Task: estimate the r2SCAN meta-GGA result for Ca2ZnSi2O7 [P-421m].
Answer: theoretical band gap 4.73 eV

Task: estimate the HSE06 hybrid DFT result for SnTe3O8 [Ia-3].
Answer: theoretical band gap 4.65 eV

Task: estimate the HSE06 hybrid DFT result for BaP3 [C2/m].
Answer: theoretical band gap 1.17 eV

Task: estimate the HSE06 hybrid DFT result for Zn(NH2)2 [I-42d].
Answer: theoretical band gap 3.85 eV

Q: What does r2SCAN+rVV10 give for TlSnI3 [Pnma]?
A: The theoretical band gap is 2.02 eV.

Task: estimate the HSE06 hybrid DFT result for Nb3Os2CuSn3 [Imm2].
Answer: theoretical band gap 0.64 eV

Q: What does HSE06 hybrid DFT give for CaIn2Te4 [Cccm]?
A: The theoretical band gap is 1.48 eV.

Task: estimate the HSE06 hybrid DFT result for YCl3 [C2/m].
Answer: theoretical band gap 6.02 eV